Calculated properties

## Pb2OF2 (Pnma, no. 62), gap: HSE06, wavelength: 589, thickness: 500
PBE with spin-orbit coupling, by independent particles and with the shift to HSE06's gap, at 589 nm results
SOC-included sub-direct-gap refractive index at 589 nm: 2.20
SOC-included birefringence at 589 nm (if the photon energy is less than the direct gap): 0.107